DFT results

r²SCAN+U gives Li2MoO3 (C2/m) a net magnetic moment μ of 0.00 μB per atom.
PBEsol predicts that tetragonal YbRu2P2 (I4/mmm) has a square-wire resistivity ρ (w = 8 nm, T = 300 K) of 17.2 μΩ-cm.
r²SCAN+rVV10 gives monoclinic TlFeSe2 (C2/m) a net magnetic moment μ of 0.00 μB per atom.
a learned potential, at 300 K with vibrations, on a structure that the potential relaxed and DFT didn't predicts that hexagonal Zr5Sn3Si (P6_3/mcm) has a volume at room temperature from a machine-learned potential including vibrational effects of 20.91 Å^3/atom.
r²SCAN+rVV10 gives triclinic Te3O7 (P-1) a static dielectric constant κ of 18.8.
r²SCAN+D4 gives monoclinic C3SeCl (P2/c) a net magnetic moment μ of 0.00 μB per atom.
r²SCAN+rVV10 gives Na4Si5O12 (Ima2) (remark: without LO-TO splitting) a highest-frequency Γ mode without LO–TO splitting of 1256 cm^-1.
r²SCAN predicts that tetragonal YOI (P4/nmm) has a r2SCAN-calculated ε_inf of 4.46.
r²SCAN+rVV10 gives rhombohedral RbInZrBr6 (R3) a net magnetic moment μ of 0.00 μB per atom.
r²SCAN predicts that monoclinic Na2ThTi3O9 (P2_1/c) has a mass per unit volume of 5.56 g cm⁻³, a signed distance to the hull of all other phases (positive above) of 17 meV atom⁻¹ and a cohesion energy of 6.43 eV atom⁻¹.
r²SCAN+rVV10 gives tetragonal Ra2SrI6 (I4/mmm) a cell volume per atom of 47.2 Å^3/atom.
r²SCAN with independent particles and HSE06's gap gives trigonal SrCa2Mg6N6 (P-31m) an ε_∞ (IPA) of 4.91, an Abbe number V_d of 13.6, a variation of the optical absorption onset with polarisation of 0.06 eV, a theoretical maximum solar cell efficiency for a film 500 nm thick of 3.1 % and an optical absorption coefficient α at 589 nm of 0.00 per μm.